Simulation summary

Crystal; Space group; Functional; Result
TaPbSe2; P-6m2; DFT (r2SCAN); "density 9.25 g/cm³; energy relative to competing phases -19 meV/atom; cohesive energy per atom 4.72 eV/atom; density of states at the Fermi level 0.44 per eV per atom"
BiAgLi2Se3; Cc; r2SCAN+rVV10; "density 5.82 g/cm³; cohesive energy per atom 3.17 eV/atom"